First-principles data

[LAK on r2SCAN geometries] amorphous indium gallium oxide with an atomic In:Ga ratio of 1:5, Ga atom (bonded to 4 O; to 5 O without the defect; 2.01 Å from the defect) at an O vacancy (charge +2; the missing O was bonded to 1 In and 2 Ga; nearest metals In at 1.9 Å, Ga at 2.0 Å, Ga at 2.6 Å, Ga at 2.7 Å and In at 3.3 Å) (remark: such values missed their lab check; a learned potential made the glass; includes a lasting rearrangement of the glass): quadrupole coupling C_Q of ⁷¹Ga = -9.0 MHz
[HSE06 on r2SCAN geometries] amorphous gallium zinc oxide with an atomic Ga:Zn ratio of 1:5, O atom (bonded to 1 Ga and 3 Zn; 3.95 Å from the defect) at interstitial H (charge -1; as H on metal; nearest metals Zn at 1.6 Å, Zn at 1.7 Å, Zn at 2.7 Å, Zn at 2.9 Å and Zn at 3.0 Å) (remark: such values missed their lab check; a learned potential made the glass; usually not the lowest form at this charge; includes a lasting rearrangement of the glass): quadrupole coupling C_Q of ¹⁷O = -3.49 MHz
[DFT-r2SCAN] amorphous In-Ga-Zn oxide (In:Ga:Zn = 2:1:1), O atom (bonded to 1 In, 1 Ga and 1 Zn; 3.64 Å from the defect) at an O vacancy holding one H (charge +1; as H on metal; the missing O was bonded to 3 In and 1 Zn; nearest metals In at 2.0 Å, Zn at 2.0 Å, In at 2.3 Å, In at 2.4 Å and Ga at 3.2 Å) (remark: not checked against measurements; a learned potential made the glass; without the cell's charged background, about 0.2 eV higher per unit of positive charge; with the core hole its sign may differ): initial-state O 1s binding-energy shift (relative to its element's mean in the defect-free film) = -0.28 eV, initial-state O 1s binding-energy shift (relative to the same atom without the defect) = 0.07 eV
[DFT-PBEsol] α-cristobalite SiO2(101) with 4.9 single silanols per nm², band of the C-C stretch of CH3 bonded to C (mixed with the rock of CH3 bonded to C; antisymmetric N-C stretch of CH2 bonded to C and N; the 3rd highest in wavenumber of 3 such; one mode per cell) at the reacting site after the step O-H* + SiMe3(NEt2) → O-SiMe2(NEt2)* + CH4, 1.6 nm² cell (remark: not checked against measurements; the product may have lower forms): infrared intensity (per cell, field normal to the surface) = 6.1 km/mol
[PBEsol on r2SCAN geometries] hexagonal ZrB₂ in P6/mmm, In impurity, rich limits from the elemental reference phases or the onset of spontaneous vacancy formation, neglecting secondary compound phases (remark: the same calculation in r2SCAN missed its lab check; may not be converged with the cell's size; this route is in doubt): equilibrium activation energy of diffusion by Zr vacancies, from its most stable site (Zr-rich) = 11.66 eV, equilibrium activation energy of diffusion by Zr vacancies, from its most stable site (B-rich) = 7.68 eV
[rev-vdW-DF2] Ir(111) (clean), band of the C-H stretch of CH bonded to two C, Ir and Pt (2 modes per cell) at the reacting site after the step Pt(MeCp)Me3 → C9H15Pt* + H* (Pt(MeCp)Me3 dissociates at a C-H bond of the ring's methyl), in-plane cell area of 1.0 nm² (remark: not checked against measurements; the product may have lower forms): infrared intensity (per cell, field normal to the surface) = 0.4 km/mol
[PBEsol ΔSCF on r2SCAN+rVV10 geometries] bare (0001)-oriented β-Si₃N₄ surface, C atom (in C4H9Si; bonded to 2 H and Si, and to Si of the surface; one of 3 alike) of reacted SiMe4 (split into C4H9Si (on Si) and 3 × H (on N)), at a coverage of 0.67/nm² (remark: its lab check passed, but had no case like this; the surface is metastable, as it has a lower form; other products may be lower): core-level C 1s binding energy (from the vacuum level of the adsorbate-free surface, calibrated to one measured line) = 289.57 eV
[DFT-HSE06] near-interfacial O_i defect in an a-Al₂O₃/a-InGa₃Zn₂O₈ stack, in a-InGa₃Zn₂O₈, 4.4 Å from interface 1, nearest neighbours 1 In + 2 O (q = +2) and 1 Ga + 1 In + 1 Zn (q = -2) (remark: one site in one model; its depth differs with its charge; this method missed its lab check; includes rebonding): vertical level above valence band of amorphous InGa3Zn2O8 (charge +1 to 0) = 3.12 eV, relaxation energy after the vertical transition (charge +1 to 0) = 1.90 eV, mass-weighted displacement ΔQ between the charge states (+1/0) = 13.7 amu^½ Å
[DFT-r2SCAN] interstitial O in amorphous In-Ga-Zn-O with an In:Ga:Zn atomic ratio of 1:3:6, -1 charge state, O coordinated to one Ga at 1.85 Å and two Zn at 1.90 and 2.07 Å (remark: a learned potential made the glass): Bader charge of that O = -1.28 e
[DFT-r2SCAN] O vacancy near the interface of amorphous Al₂O₃ on cubic bixbyite In₂O₃(001), 2.5 Å into the bixbyite In2O3 from interface 2, at a site bonded to 4 In, Fermi level at the VBM of bixbyite In2O3, against O2 molecules (remark: one site in one model; not checked against measurements): formation energy (charge +2) = 0.36 eV, formation energy (charge +1) = 2.25 eV, formation energy (charge 0) = 4.28 eV
[BEEF-vdW on rev-vdW-DF2 geometries] H-passivated Si(110) surface with one H per top-layer Si, ordered monolayer of the alkene C8H8 (Si-H* + R-CH=CH2 → Si-CH2CH2R*, R = phenyl), molecular coverage 3.19 nm⁻², 2 per periodic cell (remark: this kind of calculation missed its lab check; such changes were mostly too negative): change in work function on coating (the step in the vacuum level, with no band bending) = -0.26 eV
[harmonic transition-state theory on RPBE//rev-vdW-DF2] reaction AlH3(N(CH3)3)* → AlH3* + N(CH3)3* on Al/Ir-terminated IrAl(110) precovered with 15.6 Ir per nm², in-plane cell area 1.02 nm² (remark: no saddle, and the path may rise further; may be too fast, as any rise to the separated fragments isn't counted): log10 of the reaction probability per collision from the gas (300 °C) = 0.0